MnMgBiRbO6 (space group P312, #149) by r²SCAN+rVV10 -> rigidity modulus 28 GPa, Young's modulus 73 GPa
YNi2 (space group Fd-3m) by r²SCAN -> rigidity modulus 50.6 GPa, Young's modulus 134 GPa
ULi2F8 (space group P-1, #2), no spin by r²SCAN+rVV10 -> rigidity modulus 18 GPa, Young's modulus 46 GPa
Al2NbTi3 (space group P-3m1, #164) by GGA-PBE -> rigidity modulus 60.7 GPa, Young's modulus 157 GPa
TmCo2Ir2B4 (space group P42) by GGA-PBE -> rigidity modulus 97.7 GPa, Young's modulus 257 GPa
Rh3Cr (space group P63/mmc, #194) by r²SCAN -> rigidity modulus 110 GPa, Young's modulus 284 GPa
ZrGeTe (space group P4/nmm, #129) by r²SCAN -> rigidity modulus 34 GPa, Young's modulus 79 GPa
Ir3CaSr2 (space group P63/mmc, #194) by r²SCAN -> rigidity modulus 13 GPa, Young's modulus 36 GPa
Lu2AsO2 (space group I4/mmm, #139), no spin by r²SCAN -> rigidity modulus 30 GPa, Young's modulus 80 GPa
Th2ScH6 (space group P-3m1) by r²SCAN+rVV10 -> rigidity modulus 34 GPa, Young's modulus 91 GPa
AlEuSi (space group P-6m2, #187) by r²SCAN -> rigidity modulus 50 GPa, Young's modulus 118 GPa
Zr2V3Co (space group P63/mmc) by GGA-PBE -> rigidity modulus 46 GPa, Young's modulus 127 GPa
Re3BC (space group P-3m1) by r²SCAN -> rigidity modulus 277 GPa, Young's modulus 675 GPa
GaIr4Co2W (space group P4/mmm, #123) by r²SCAN -> rigidity modulus 131 GPa, Young's modulus 338 GPa
anti-Ruddlesden-Popper Ba4Sb2O (space group I4/mmm) by r²SCAN -> rigidity modulus 23 GPa, Young's modulus 57 GPa
tetragonal spinel V2CoO4 by r²SCAN+U -> rigidity modulus 68 GPa, Young's modulus 182 GPa
VNbGeC (space group P-3m1, #164) by r²SCAN -> rigidity modulus 102 GPa, Young's modulus 261 GPa
Be2Ti5B4 (space group P-4m2, #115) by r²SCAN -> rigidity modulus 155 GPa, Young's modulus 358 GPa
Eu2H3Cl (space group P-3m1) by r²SCAN -> rigidity modulus 28.1 GPa, Young's modulus 70 GPa
CuAgTl2Te2 (space group P21/m, #11) by r²SCAN+rVV10 -> rigidity modulus 16 GPa, Young's modulus 43 GPa
ScVCl2F4 (space group P1) by r²SCAN+U -> rigidity modulus 25 GPa, Young's modulus 59 GPa
CsCl-type AgLi by r²SCAN -> rigidity modulus 13 GPa, Young's modulus 36 GPa
RbNa2BO3 (space group Pmmn) by r²SCAN -> rigidity modulus 22 GPa, Young's modulus 59 GPa
Ru3GdB2 (space group P6/mmm, #191) by r²SCAN -> rigidity modulus 99.9 GPa, Young's modulus 262 GPa